Calculated properties

According to r²SCAN, the neutral Va<sub>Sn</sub> defect (site 2 of 2) in tetragonal Sn<sub>2</sub>GaPd<sub>9</sub> (space group I4mm, #107) (periodic cell with 24 atoms) has an average outward relaxation of the first-neighbor shell around the defect of -0.025 Å and a largest displacement of a host atom of 0.095 Å. At the HSE06 level, monoclinic GaMnPtBa (space group Cm, #8) shows a theoretical VBM–CBM gap of 0.0 eV.